{"compound": "AlAs0.5P0.5/AlAs0.375P0.625 on AlAs(110)", "method": "HSE06 + spin-orbit coupling", "conduction band offset (second layer relative to the first layer) [eV]": -0.042, "valence band offset (first layer relative to the second layer) [eV]": 0.029, "calculated bandgap of the first layer [eV]": 1.984, "calculated bandgap of the second layer [eV]": 1.970}
{"compound": "Hg0.375Zn0.625S0.6875Te0.3125–ZnxCd1−xS (x = 0.5) heterointerface, (001) orientation, at the in-plane lattice constant of GaAs", "method": "HSE06 + spin-orbit coupling", "conduction band offset (second layer relative to the first layer) [eV]": 0.329, "valence band offset (first layer relative to the second layer) [eV]": 1.102, "calculated bandgap of the first layer [eV]": 1.134, "calculated bandgap of the second layer [eV]": 2.565}
{"compound": "GaAs–AlxGa1−xAs (x = 0.8125) heterointerface, (001) orientation, at the in-plane lattice constant of GaAs", "method": "HSE06 + spin-orbit coupling", "conduction band offset (second layer relative to the first layer) [eV]": 0.189, "valence band offset (first layer relative to the second layer) [eV]": 0.474, "calculated bandgap of the first layer [eV]": 1.304, "calculated bandgap of the second layer [eV]": 1.967}
{"compound": "Si/Ge0.9375Sn0.0625 on Si0.5Ge0.5(110)", "method": "HSE06 + spin-orbit coupling", "conduction band offset (second layer relative to the first layer) [eV]": 0.241, "valence band offset (first layer relative to the second layer) [eV]": -0.953, "calculated bandgap of the first layer [eV]": 0.975, "calculated bandgap of the second layer [eV]": 0.263}
{"compound": "Si1−xGex (x = 0.28125)–Ge heterointerface, (001) orientation, at the in-plane lattice constant of Si0.1875Ge0.8125", "method": "HSE06 + spin-orbit coupling", "conduction band offset (second layer relative to the first layer) [eV]": 0.517, "valence band offset (first layer relative to the second layer) [eV]": -0.487, "calculated bandgap of the first layer [eV]": 0.680, "calculated bandgap of the second layer [eV]": 0.710}
{"compound": "GaP–In0.125Ga0.875As0.5P0.5 heterointerface, (001) orientation, at the in-plane lattice constant of AlAs0.0625P0.9375", "method": "HSE06 + spin-orbit coupling", "conduction band offset (second layer relative to the first layer) [eV]": 0.070, "valence band offset (first layer relative to the second layer) [eV]": -0.395, "calculated bandgap of the first layer [eV]": 2.112, "calculated bandgap of the second layer [eV]": 1.787}
{"compound": "InxAl1−xAs (x = 0.3125)–InxAl1−xP (x = 0.6875) heterointerface, (001) orientation, at the in-plane lattice constant of InP", "method": "HSE06 + spin-orbit coupling", "conduction band offset (second layer relative to the first layer) [eV]": -0.072, "valence band offset (first layer relative to the second layer) [eV]": 0.198, "calculated bandgap of the first layer [eV]": 1.709, "calculated bandgap of the second layer [eV]": 1.835}
{"compound": "SrTiO3–YScO3 heterointerface, (001) orientation, at the in-plane lattice constant of YScO3", "method": "a dielectric-dependent hybrid + spin-orbit coupling", "remark": "this method failed a lab check: barrier for electrons", "conduction band offset (second layer relative to the first layer) [eV]": 2.988}
{"compound": "GaAs0.125P0.625Sb0.25–Ge heterointerface, (110) orientation, at the in-plane lattice constant of Ge", "method": "HSE06 + spin-orbit coupling", "remark": "this method failed a lab check: barrier for electrons", "conduction band offset (second layer relative to the first layer) [eV]": -0.353}
{"compound": "NaNbO3–LaAlxSc1−xO3 (x = 0.25) heterointerface, (001) orientation, at the in-plane lattice constant of NaNbO3", "method": "a dielectric-dependent hybrid + spin-orbit coupling", "remark": "this method failed a lab check: barrier for electrons", "conduction band offset (second layer relative to the first layer) [eV]": 2.949}
{"compound": "HgxMg1−xSe (x = 0.625)–MgS1−xTex (x = 0.5625) heterointerface, (001) orientation, at the in-plane lattice constant of Hg0.625Mg0.375Se", "method": "HSE06 + spin-orbit coupling", "conduction band offset (second layer relative to the first layer) [eV]": 1.809, "valence band offset (first layer relative to the second layer) [eV]": 0.110, "calculated bandgap of the first layer [eV]": 0.945, "calculated bandgap of the second layer [eV]": 2.864}
{"compound": "Si–Si1−xGex (x = 0.1875) heterointerface, (001) orientation, at the in-plane lattice constant of Si0.75Ge0.25", "method": "HSE06 + spin-orbit coupling", "conduction band offset (second layer relative to the first layer) [eV]": 0.144, "valence band offset (first layer relative to the second layer) [eV]": -0.098, "calculated bandgap of the first layer [eV]": 0.961, "calculated bandgap of the second layer [eV]": 1.007}
{"compound": "MgS–Hg0.0625Zn0.1875Cd0.75S heterointerface, (001) orientation, at the in-plane lattice constant of GaAs", "method": "HSE06 + spin-orbit coupling", "conduction band offset (second layer relative to the first layer) [eV]": -1.478, "valence band offset (first layer relative to the second layer) [eV]": -0.967, "calculated bandgap of the first layer [eV]": 4.534, "calculated bandgap of the second layer [eV]": 2.089}
{"compound": "Hg0.125Mg0.875Se0.5625Te0.4375–Cd0.0625Mg0.9375S0.75Te0.25 heterointerface, (001) orientation, at the in-plane lattice constant of Hg0.3125Mg0.6875Se", "method": "HSE06 + spin-orbit coupling", "conduction band offset (second layer relative to the first layer) [eV]": 0.498, "valence band offset (first layer relative to the second layer) [eV]": 0.352, "calculated bandgap of the first layer [eV]": 2.084, "calculated bandgap of the second layer [eV]": 2.934}
{"compound": "AlxGa1−xAs (x = 0.8125)–InxGa1−xAs (x = 0.1875) heterointerface, (001) orientation, at the in-plane lattice constant of GaAs", "method": "HSE06 + spin-orbit coupling", "conduction band offset (second layer relative to the first layer) [eV]": -0.388, "valence band offset (first layer relative to the second layer) [eV]": -0.545, "calculated bandgap of the first layer [eV]": 1.967, "calculated bandgap of the second layer [eV]": 1.035}
{"compound": "Al0.125Ga0.875Sb/GaAs0.25Sb0.75 on GaSb(001)", "method": "HSE06 + spin-orbit coupling", "conduction band offset (second layer relative to the first layer) [eV]": -0.366, "valence band offset (first layer relative to the second layer) [eV]": -0.025, "calculated bandgap of the first layer [eV]": 0.716, "calculated bandgap of the second layer [eV]": 0.325}
{"compound": "AlAs–Al0.375Ga0.625As0.1875P0.8125 heterointerface, (001) orientation, at the in-plane lattice constant of GaAs", "method": "HSE06 + spin-orbit coupling", "conduction band offset (second layer relative to the first layer) [eV]": -0.072, "valence band offset (first layer relative to the second layer) [eV]": -0.118, "calculated bandgap of the first layer [eV]": 1.971, "calculated bandgap of the second layer [eV]": 1.782}
{"compound": "InxGa1−xP (x = 0.75)–CdxMg1−xSe (x = 0.0625) heterointerface, (110) orientation, at the in-plane lattice constant of GaAs0.625Sb0.375", "method": "HSE06 + spin-orbit coupling", "remark": "this method failed a lab check: barrier for electrons", "conduction band offset (second layer relative to the first layer) [eV]": 0.625}
{"compound": "Al0.875Ga0.125As0.9375P0.0625–In0.0625Al0.4375Ga0.5As0.1875P0.8125 heterointerface, (001) orientation, at the in-plane lattice constant of GaAs", "method": "HSE06 + spin-orbit coupling", "conduction band offset (second layer relative to the first layer) [eV]": -0.118, "valence band offset (first layer relative to the second layer) [eV]": -0.031, "calculated bandgap of the first layer [eV]": 1.982, "calculated bandgap of the second layer [eV]": 1.833}
{"compound": "In0.125Al0.875P0.8125Sb0.1875–Ge heterointerface, (110) orientation, at the in-plane lattice constant of GaAs", "method": "HSE06 + spin-orbit coupling", "remark": "this method failed a lab check: barrier for electrons", "conduction band offset (second layer relative to the first layer) [eV]": 0.066}
{"compound": "AlxGa1−xP (x = 0.4375)–GaP heterointerface, (001) orientation, at the in-plane lattice constant of Al0.4375Ga0.5625P", "method": "HSE06 + spin-orbit coupling", "conduction band offset (second layer relative to the first layer) [eV]": 0.224, "valence band offset (first layer relative to the second layer) [eV]": -0.272, "calculated bandgap of the first layer [eV]": 2.235, "calculated bandgap of the second layer [eV]": 2.187}
{"compound": "InxAl1−xP (x = 0.8125)–InAs1−xPx (x = 0.375) heterointerface, (001) orientation, at the in-plane lattice constant of InP", "method": "HSE06 + spin-orbit coupling", "conduction band offset (second layer relative to the first layer) [eV]": -0.548, "valence band offset (first layer relative to the second layer) [eV]": -0.431, "calculated bandgap of the first layer [eV]": 1.676, "calculated bandgap of the second layer [eV]": 0.697}
{"compound": "LaScO3–BaxSr1−xTiO3 (x = 0.5) heterointerface, (001) orientation, at the in-plane lattice constant of LaScO3", "method": "a dielectric-dependent hybrid + spin-orbit coupling", "remark": "this method failed a lab check: barrier for electrons", "conduction band offset (second layer relative to the first layer) [eV]": -2.590}
{"compound": "Si1−xGex (x = 0.875)–Si0.75Ge0.15625Sn0.09375 heterointerface, (001) orientation, at the in-plane lattice constant of Si0.5Ge0.5", "method": "HSE06 + spin-orbit coupling", "conduction band offset (second layer relative to the first layer) [eV]": -0.309, "valence band offset (first layer relative to the second layer) [eV]": 0.371, "calculated bandgap of the first layer [eV]": 0.777, "calculated bandgap of the second layer [eV]": 0.839}